Simulation summary

Calculations on the Ba1 Bi2 Zn1(102) surface [I4/mmm, #139] with r²SCAN yield a surface energy σ of 0.44 J m⁻². Calculations on the Cd3 Se4 Te1 Zn2(100) surface [Cm, #8] with r²SCAN+rVV10 yield a semilocal IP of 5.71 eV and a CBM depth below vacuum (semi-local functional) of 4.59 eV. Calculations on Cu7 Ni3 [C2/m, #12] with r²SCAN yield a ΔE_OH* (r2SCAN) of -0.42 eV, an adsorption energy E_ads of Cl at the r2SCAN level of -1.52 eV and an E_ads(Cl) − E_ads(OH) (r²SCAN) of -1.098 eV. With r²SCAN, we obtain for N3 Sc2 Y1 [P-3m1, #164] an elongation of the crystal's equilibrium form of 1, a degree of flatness of the equilibrium particle shape of 1, a percentage area of the main crystallographic form in the equilibrium habit of 100 %, an average surface energy γ_avg of the Wulff particle of 1.187 J m⁻², a formation energy E_f of 5 nm NPs of -1.915 eV/atom and a particle sphericity from the Wulff construction of 0.81. With r²SCAN, we obtain for Dy1 Fe6 Ge6 [Cmcm, #63] a G-modulus of 82 GPa and a Young's modulus of 203 GPa. Calculations on a neutral vacant K site (VK) in Au1 K3 Te1 [Pnma, #62] with r²SCAN yield a vacancy-induced change in total magnetic moment of 0.98 μ_B. Calculations on the Al1 Hf1 Zn2(212) surface [P4/mmm, #123] with GGA-PBEsol yield a work function Φ of 4.06 eV. Calculations on BaCuTe2 [P4/nmm] with r²SCAN+rVV10 yield a ΔEf of -1.08 eV/atom.